With DFT-HSE06, we obtain for MgB2SiO6 (space group R-3) a density ρ of 3.448 g/cm³, a mean nearest-neighbour (NN) spacing of 1.489 Å, an a-axis lattice constant of 4.480 Å, a c-axis lattice parameter of 14.13 Å and a Mg-site bond length averaged over the 6 nearest neighbours of 2.127 Å. With CHGNet 0.3.0 (machine-learned potential), we obtain for Ca2FeAgO6 (space group R-3) (remark: doubtful: the cell is unstable against strain in DFT) a c$_{11}$ of 128.2 GPa, a c$_{12}$ of 168.0 GPa, a c$_{13}$ of 84.13 GPa, a c$_{33}$ of 139.4 GPa and a c$_{44}$ of -12.22 GPa. Calculations on LaNbS$_4$ (space group P2/c, #13) with DFT-PBEsol yield an average electron effective mass of 1.09 m_0. Calculations on Cu3Ni2 (space group C2/m) (on the lattice of Mo3Ni2) with SevenNet-l3i5 (machine-learned potential) (remark: without LO-TO splitting) yield a highest optical phonon frequency at Γ of 227 cm^-1. With DFT-HSE06, we obtain for Ni$_2$B (space group I4/mcm, #140) (+1% biaxial strain parallel to (001)) (remark: without LO-TO splitting) a highest optical phonon frequency at Γ of 442 cm^-1. Calculations on ZrTaSnS$_6$ (space group P3m1, #156) (under 1 GPa pressure) with DFT (LDA) yield a mean atomic volume of 20 Å³ per atom. With DFT-r2SCAN, we obtain for MgHg$_5$S$_2$Te$_4$ (space group P3m1, #156) a density ρ of 6.948 g/cm³, a mean nearest-neighbour (NN) spacing of 2.709 Å, an a-axis lattice constant of 4.488 Å, a c-axis lattice parameter of 21.95 Å and a Mg-site bond length averaged over the 4 nearest neighbours of 2.772 Å. With MACE-MPA-0 (machine-learned potential), we obtain for Pb$_3$Si$_5$ (space group R3m, #160) a formation enthalpy of 0.4 eV/atom.